First-principles data

With SevenNet-l3i5 (machine-learned potential), we obtain for RuAs4 (space group C222_1, orthorhombic) (remark: without LO-TO splitting) a top zone-centre optical mode of 269 cm^-1.
Calculations on SnMg2SiN4 (space group I-4, tetragonal) (biaxial ε_∥ = -1.5%, (001) plane) with DFT-PBEsol (remark: without LO-TO splitting) yield a top zone-centre optical mode of 776 cm^-1.
Calculations on C26H10N4 (space group P-1, triclinic) (at 6 gigapascals) with rVV10 (remark: doubtful: the cell isn't fully relaxed; without LO-TO splitting) yield a top zone-centre optical mode of 3179 cm^-1.
Calculations on ordered Ta0.2Nb0.8W (space group P4/mmm, tetragonal) with DFT-HSE06 (remark: without LO-TO splitting) yield a top zone-centre optical mode of 267 cm^-1.
Calculations on Cr2Cu2Pb2TeS5 (space group Pm, monoclinic) with PET-OMat-S (machine-learned potential) (remark: without LO-TO splitting) yield a top zone-centre optical mode of 288 cm^-1.
Calculations on VNb3Y2Ge4 (space group C222, orthorhombic) with PET-OMat-S (machine-learned potential) (remark: without LO-TO splitting) yield a top zone-centre optical mode of 293 cm^-1.
Calculations on NbAlCa2O6 (space group Fm-3m, cubic) with BEEF-vdW (remark: without LO-TO splitting) yield a top zone-centre optical mode of 859 cm^-1.
With DFT-PBEsol, we obtain for Fe3Ir4V (space group I4/mmm, tetragonal) (remark: not the ground state; doubtful: it relaxed to a cell whose proportions differ from the given one's by over 8%; without LO-TO splitting) a top zone-centre optical mode of 297 cm^-1.
Calculations on Ni6Fe5Ge (space group C2/m, monoclinic) with DFT-PBEsol (remark: without LO-TO splitting) yield a top zone-centre optical mode of 296 cm^-1.
With SevenNet-0 (machine-learned potential), we obtain for ZnCs2GeSe4 (space group P4/nbm, tetragonal) (remark: without LO-TO splitting) a top zone-centre optical mode of 245 cm^-1.
With GFN1-xTB (tight binding), we obtain for WZrSe4 (space group Cmm2) (remark: doubtful: it relaxed to a cell whose proportions differ from the given one's by over 8%; without LO-TO splitting) a top zone-centre optical mode of 259 cm^-1.
Calculations on RhHf3 (space group Cmcm, orthorhombic) with DFT-HSE06 (remark: without LO-TO splitting) yield a top zone-centre optical mode of 167 cm^-1.
With MACE-MPA-0 (machine-learned potential), we obtain for AuFe4Ta (space group F-43m, cubic) (remark: without LO-TO splitting) a top zone-centre optical mode of 227 cm^-1.
Calculations on NiRhSr2Si2 (space group P-4m2, tetragonal) with SevenNet-l3i5 (machine-learned potential) (remark: without LO-TO splitting) yield a top zone-centre optical mode of 341 cm^-1.
With PET-OMat-S (machine-learned potential), we obtain for Pt3LaGe (space group P4mm, tetragonal) (remark: without LO-TO splitting) a top zone-centre optical mode of 276 cm^-1.
With SevenNet-0 (machine-learned potential), we obtain for PdCo4Mn (space group P2/m, monoclinic) (remark: without LO-TO splitting) a top zone-centre optical mode of 317 cm^-1.
With PET-OMat-S (machine-learned potential), we obtain for Mn2PdGaN (space group P4/mmm, tetragonal) (remark: not the ground state; without LO-TO splitting) a top zone-centre optical mode of 646 cm^-1.
Calculations on C10H8Cl2F2N2Pt (space group P-1, triclinic) with PET-OMAD-S+D3(BJ) (machine-learned potential) (remark: without LO-TO splitting) yield a top zone-centre optical mode of 3133 cm^-1.
With MACE-MPA-0 (machine-learned potential), we obtain for TaCu5 (space group P4/mmm) (remark: without LO-TO splitting) a top zone-centre optical mode of 220 cm^-1.
With EAM (force field), we obtain for Cu3Au2 (space group R-3m, rhombohedral) (remark: without LO-TO splitting) a top zone-centre optical mode of 214 cm^-1.
Calculations on CuRbF6 (space group R-3, rhombohedral) with DFT-PBEsol (remark: without LO-TO splitting) yield a top zone-centre optical mode of 628 cm^-1.
With PET-OMat-S (machine-learned potential), we obtain for Al5PtCu4 (space group P4/mmm, tetragonal) (remark: without LO-TO splitting) a top zone-centre optical mode of 356 cm^-1.
Calculations on Mo2Zr2C3 (space group R-3m, rhombohedral) with PET-OMat-S (machine-learned potential) (remark: without LO-TO splitting) yield a top zone-centre optical mode of 605 cm^-1.
Calculations on AgRh7 (space group Fm-3m, cubic) with HSE12s (remark: without LO-TO splitting) yield a top zone-centre optical mode of 264 cm^-1.